DFT results

| Crystal | Symmetry | System | Theory | Formation energy [eV] |
|---|---|---|---|---|
| Mg2HgCdS4 | P-4m2 | neutral Cd vacancy defect, Cd-rich | r²SCAN+rVV10 | 4.71 |
| Ta3Zn3N | Fd-3m | neutral N vacancy defect, N-rich | r²SCAN | 3.14 |
| Y2Mn2O7 | Fd-3m | neutral Y vacancy defect, Y-rich | r²SCAN | 13.20 |
| olivine-type CaMgGeO4 | - | neutral O vacancy defect, O-rich | r²SCAN | 4.10 |
| Ca4Hf4O11 | Pm | neutral Hf vacancy defect, Hf-rich | r²SCAN | 3.51 |
| Cu2CdSiSeS3 | Cm | neutral Cu vacancy defect, Cu-rich | r²SCAN | 0.49 |
| Ni2GaSbO6 | R3 | neutral O vacancy defect, O-rich | r²SCAN | 3.51 |
| LaMg3Ag2 | P6/mmm | neutral Mg vacancy defect, Mg-rich | r²SCAN | 1.15 |
| Ba2LaTaO6 | C2/m | neutral O vacancy defect, O-rich | r²SCAN | 6.81 |
| Ag2Zn(CO3)2 | R-3 | neutral O vacancy, O-rich | r²SCAN | 3.63 |
| YCoAl2 | Cmcm | neutral Co vacancy defect, Co-rich | r²SCAN | 1.09 |
| V2SiO4 | Pnma | neutral Si vacancy, Si-rich | r²SCAN | 1.81 |
| wurtzite-stannite Cu2CdSiSe4 | - | neutral Se vacancy defect, Se-rich | HSE06 | 2.62 |
| Sc5SiS4 | I4/m | neutral S vacancy defect, S-rich | r²SCAN | 4.48 |
| AgHg2InTe4 | I-42m | neutral Te vacancy defect, Te-rich | r²SCAN+rVV10 | 1.74 |
| HfTa3C4 | Pm-3m | neutral C vacancy defect, C-rich | r²SCAN | 0.58 |
| Cd3In2Se6 | R3 | neutral Se vacancy defect, Se-rich | r²SCAN+rVV10 | 1.69 |
| Ga3SiCN3 | Pm | neutral Ga vacancy defect, Ga-rich | r²SCAN | 6.60 |
| Co10Ge3O16 | R-3m | neutral O vacancy defect, O-rich | r²SCAN | 3.83 |
| Rb2AsS3 | C2/m | neutral S vacancy defect, S-rich | r²SCAN | 0.78 |
| CdSnP2 chalcopyrite | - | neutral Cd vacancy defect, Cd-rich | r²SCAN | 3.00 |
| Hf2RhIn | P4/mmm | neutral Hf vacancy defect, Hf-rich | r²SCAN | 1.18 |
| ZnHf3N2 | P6_3/mmc | neutral N vacancy defect, N-rich | r²SCAN | 3.53 |
| TaO | Pm-3m | neutral O vacancy defect, O-rich | r²SCAN | 5.62 |
| Sr3Ga2O6 | I4/mmm | neutral Sr vacancy defect, Sr-rich | r²SCAN | 7.90 |
| defect chalcopyrite CdGa2Se4 | I-4 | neutral Ga vacancy, Ga-rich | r²SCAN | 3.71 |
| SrV2O5 | Pmmn | neutral vanadium vacancy defect, V-rich | r²SCAN+U | 6.04 |
| La3Co4B4N3 | I4/mmm | neutral N vacancy defect, N-rich | r²SCAN | 1.84 |
| Na2CdSiO4 | Pc | neutral O vacancy defect, O-rich | r²SCAN | 4.81 |
| Ca2Ir2Al | C2/c | neutral Ca vacancy defect, Ca-rich | r²SCAN | 3.45 |
| CdZn4Se4S | I-4 | neutral Zn vacancy, Zn-rich | r²SCAN+rVV10 | 3.73 |
| Mg3Al14O24 | Cm | neutral O vacancy defect, O-rich | HSE06 | 6.56 |